formula, space group, case, functional, remark, result, expt.
AgSe, "F-43m, #216", -, revPBE+D3(BJ), doubtful: it includes the strain energy of another functional's geometry, formation energy 0.28 eV per atom, -
cubic perovskite TiSrO3, -, "La on the Sr site, 1 in 8", PBE, -, lattice constant a 3.940 angstrom; average distance from the impurity site to the 12 nearest atoms 2.739 angstrom; change in cell volume per atom 0.166 %, -
PbBrI, "P3m1, #156", "isolated sheet, 1 layer", PET-OMat-S (machine-learned potential), doubtful: it includes the strain energy of another functional's geometry, formation energy -0.94 eV per atom, -
malayaite (SnCaSiO5), -, "Nb on the Si site, 1 in 4", MACE-MPA-0 (machine-learned potential), -, ΔE_sub 1.63 eV, -
HfO2, P42/nmc, "(100) surface, 7.2 Å film", PBE+rVV10L, -, EA 2.22 eV, HfO2 (phase not stated): electron affinity = 2.5 eV
BiSb3Te6, "Cm, #8", "neutral Te vacancy (site 4 of 6), 30-atom cell", LDA, -, D(E) averaged from about 0.4 eV below to about 0.4 eV above E_F 0.270 states/eV per atom, -
Co3Ti3Ge2Si, "P3, #143", "neutral Si-on-Ge antisite defect (next to 6 Co and 3 Ti), 27-atom cell", PBEsol, -, D(E) averaged from about 0.4 eV below to about 0.4 eV above E_F 0.742 states/eV per atom, -
TaSi3C4, "P3m1, #156", -, PBE, -, D(E) averaged from about 0.4 eV below to about 0.4 eV above E_F 0.225 states/eV per atom, -
In2PAs, P3m1, "(11-20) surface, 6.3 Å film", HSE06@PBE, -, ionization potential 5.70 eV, -
PbSiGe2, "R3m, #160", "Sb on the Ge site (next to 1 Pb and 3 Si), 1 in 14", PBE, -, D(E) averaged from about 0.4 eV below to about 0.4 eV above E_F 0.214 states/eV per atom, -
CrMo2WN4, "P3m1, #156", "neutral Mo vacancy (site 2 of 2), 32-atom cell, from the pure elements", MACE-MPA-0 (machine-learned potential), -, E_f 0.99 eV, -
Al4CuNiW2, "P4/mmm, #123", -, AM05, -, D(E) averaged from about 0.4 eV below to about 0.4 eV above E_F 0.762 states/eV per atom, -
Mg3As2, P42/nmc, "neutral As vacancy (site 2 of 3), 40-atom cell", HSE06, -, calculated maximum gap around the Fermi energy 0.971 eV; calculated HOMO-LUMO gap 0.000 eV, "undoped Mg3As2 (cubic, Ia-3): band gap = 2.6 eV"
cubic K2SiF6, Fm-3m, "Rb substituting for K, 1 in 8", MACE-MPA-0 (machine-learned potential), -, ΔE_sub 0.04 eV, -
GaY3O6, "R3, #146", -, PBEsol, doubtful: it includes the strain energy of another functional's geometry, ΔH_mix relative to Y2O3 (R-3c) and Ga2O3 (R-3c) 53.93 meV atom⁻¹, -
GeSSe, P3m1, -, PET-OMat-S+D3(BJ) (machine-learned potential), -, mean atomic volume 21.1 Å^3/atom, -